Calculated properties

We ran r²SCAN on an O atom (bonded to 4 In; 3.85 Å from the defect) at an O vacancy holding one H (charge -1; as H on metal; the missing O was bonded to 2 In and 2 Zn; nearest metals Zn at 1.8 Å, In at 1.9 Å, In at 1.9 Å, Zn at 2.5 Å and Zn at 3.1 Å) in amorphous oxide with a metal composition of In:Ga:Zn = 5:1:6 (remark: such values missed their lab check; a learned potential made the glass; the structure isn't a minimum in HSE06; metals trap two of the electrons, and in HSE06 such forms are almost never as stable as charge +1) and found that its ¹⁷O quadrupolar coupling constant C_Q is -1.80 MHz and its asymmetry parameter of the nuclear quadrupole interaction is 0.45.